First-principles data

EuSe2 (space group I4/mcm) / r2SCAN+U / valence energy difference E(3+) − E(2+): 1.03 eV per ion / divalent-to-trivalent volume collapse: 7.8 %
NdMg2Si2 (space group P4/mmm) / r2SCAN+U / valence energy difference E(3+) − E(2+): -1.53 eV per ion / divalent-to-trivalent volume collapse: 6.2 %
orthorhombic NiYb (space group Pnma) / r2SCAN+U / valence energy difference E(3+) − E(2+): -0.08 eV per ion / divalent-to-trivalent volume collapse: 10.5 %
CaEu3Pt4 (space group Pmm2) / r2SCAN+U / valence energy difference E(3+) − E(2+): 0.31 eV per ion / divalent-to-trivalent volume collapse: 6.3 %
rhombohedral MnS2Yb (space group R-3m) / r2SCAN+U / valence energy difference E(3+) − E(2+): 1.11 eV per ion / divalent-to-trivalent volume collapse: 7.8 %
rock-salt YbS (space group Fm-3m) / r2SCAN+U / valence energy difference E(3+) − E(2+): 1.10 eV per ion / divalent-to-trivalent volume collapse: 13.6 %
rhombohedral ordered SmMg1.5Cd0.5 (space group R-3m) / r2SCAN+U / valence energy difference E(3+) − E(2+): -0.10 eV per ion / divalent-to-trivalent volume collapse: 9.0 %
rhombohedral CaEuHN (space group R3m) / r2SCAN+U / valence energy difference E(3+) − E(2+): 0.50 eV per ion / divalent-to-trivalent volume collapse: 7.4 %